First-principles data

When one HF molecule in Si<sub>44</sub>N<sub>62</sub>H<sub>26</sub> model of a-SiN:H with 20% hydrogen content (at one cell's lowest site, centred 2.15 Å from the nearest atom of the undisturbed glass, closest contact H to N 1.58 Å) is calculated with rev-vdW-DF2 on r²SCAN+rVV10 geometries (remark: not checked against measurements; the glass is a bond-switching model; for the intact gas, which may also react with the glass), the solution energy (relative to the free gas, negative if bound) is -0.89 eV.
We ran ωB97M-V//r²SCAN+rVV10 on the reaction Si2H6(g) → SiH3* + SiH3* (dissociative adsorption; SiH3 goes to the Si atom and SiH3 to the Ge atom) at the two atoms of one dimer (bare Si and bare Ge) on (001)-(2×1) surface of Si<sub>0.75</sub>Ge<sub>0.25</sub> strained to silicon (−1.0%), hydrogen-terminated away from the reaction site (2.36 nm² cell) (remark: not checked against measurements; one random arrangement of the alloy) and found that its adsorption energy prior to reaction, negative for binding is -0.61 eV and its reaction energy relative to the separated reactants is -2.54 eV.